Calculated properties

terbium-doped tetragonal HfO<sub>2</sub> (space group P42/nmc) with Tb on 18.8% of its cation sites and compensating vacancies on 4.69% of its O sites, no applied stress, one SQS realization with cell contents Hf<sub>26</sub>Tb<sub>6</sub>O<sub>61</sub> | r2SCAN+rVV10 (remark: not checked against measurements; the tetragonal cell is distorted, and is tetragonal only on average; nearer to cubic than to tetragonal) | mean optical permittivity 4.62
polar o-HfO<sub>2</sub> co-doped on the cation sublattice with Ba (6.25%) and W (6.25%), no applied stress, one SQS realization with cell contents Hf<sub>28</sub>Ba<sub>2</sub>W<sub>2</sub>O<sub>64</sub> | DFT-LDA (remark: not checked against measurements) | mean optical permittivity 5.34
monoclinic (P21/c) HfO2 with Y on 12.5% of the cation sites, Ge on 6.25% of the cation sites and compensating vacancies on 3.12% of the O sites, stress-free, one quasi-random Hf26Y4Ge2O62 cell | r2SCAN meta-GGA (remark: not checked against measurements) | mean optical permittivity 4.39
magnesium-doped tetragonal Hf<sub>0.25</sub>Zr<sub>0.75</sub>O<sub>2</sub> (space group P42/nmc) with Mg on 6.25% of its cation sites and compensating vacancies on 3.12% of its O sites, no applied stress, one SQS realization with cell contents Zr<sub>23</sub>Hf<sub>7</sub>Mg<sub>2</sub>O<sub>62</sub> | r2SCAN+rVV10 (remark: not checked against measurements) | mean optical permittivity 4.87